First-principles data

| compound | symmetry | case | functional | result |
|---|---|---|---|---|
| SrTe₂Zn | #31 | spin-paired calculation | r²SCAN | density 5.11 g/cm³; cohesive energy 3.21 eV/atom |
| Se₂SiTe₂ | #1 | - | r²SCAN+rVV10 | density 4.82 g/cm³; energy above competing phases 14 meV/atom; cohesive energy 3.33 eV/atom |
| Fe₆Mn₂Ta | #36 | - | r²SCAN | formation energy 0.0 eV/atom |
| O₇TcV₂ | #205 | - | HSE06 | formation energy -2.2 eV/atom |
| N₅ScW₂ | #8 | - | r²SCAN | formation energy -0.9 eV/atom |
| CrOsO4 | Pnc2 | - | r²SCAN | bulk modulus 234 GPa |
| GaO₆Ti₃ | #12 | - | r²SCAN+U | energy above competing phases 37 meV/atom; states at Fermi level 0.07 per eV per atom |
| Mn₂O₆Ti | #136 | - | r²SCAN+U | density 4.85 g/cm³; energy above competing phases 15 meV/atom |
| AsB₄C₄Fe₂PSr₃ | #41 | - | r²SCAN | largest atomic moment 2.68 μB; magnetisation 0.00 T; size of the spin polarisation at Fermi level 0.00 %; lead of parallel spins over the best other order -277.5 meV per magnetic atom |
| YCrMoN4 | Cmcm | - | r²SCAN | density 5.20 g/cm³; energy above competing phases 247 meV/atom; cohesive energy 5.42 eV/atom; states at Fermi level 0.23 per eV per atom |
| InMn₈Ti₇ | #221 | - | r²SCAN | largest atomic moment 2.97 μB; magnetisation 0.62 T; size of the spin polarisation at Fermi level 51 % |
| Ga₃La₅PPt | #44 | - | r²SCAN | shear modulus 22 GPa; Young's modulus 59 GPa |
| Au₂O₆Ru | #118 | - | r²SCAN+U | formation energy -0.4 eV/atom |
| Fe₃O₁₂Si₄ | #2 | - | r²SCAN+U+rVV10 | bulk modulus 74 GPa |
| GaGe₂Mn₆Nb₃ | #71 | - | r²SCAN | formation energy -0.2 eV/atom |
| B₂O₆SrZr | #148 | - | r²SCAN | electronic permittivity by r2SCAN 3.21 |